{"formula": "Al3PtY4", "sg": "Pmm2, No. 25", "case": "gallium atom occupying a platinum lattice site, 1 of 4 replaced", "xc": "r²SCAN", "a [Å]": 3.921, "b [Å]": 4.379, "lattice constant c [Å]": 11.33, "avg. dopant–NN distance (9 neighbors) [Å]": 3.033, "change in cell volume per atom [%]": 0.603}
{"formula": "Pd2Se3(010) slab", "sg": "Pbcn, No. 60", "case": "thickness t = 13.0 Å", "xc": "PBEsol", "WF [eV]": 5.38}
{"formula": "Ga4YMg2", "sg": "C2/c, No. 15", "xc": "PBEsol", "density of states within about 0.4 eV of the Fermi energy [states/eV per atom]": 0.418, "G_VRH [GPa]": 28.33, "aggregate Young's modulus Y (VRH) [GPa]": 73.92, "Poisson's ratio (Voigt–Reuss–Hill average)": 0.304, "longitudinal wave velocity of the polycrystalline aggregate [km/s]": 4.448, "vt (polycrystal) [km/s]": 2.358}
{"formula": "Sn5PbTe6(010) slab", "sg": "C2/m, No. 12", "case": "thickness t = 20.1 Å", "xc": "LDA", "remark": "doubtful: it includes the strain energy of another functional's geometry", "specific surface energy [J/m^2]": 0.45}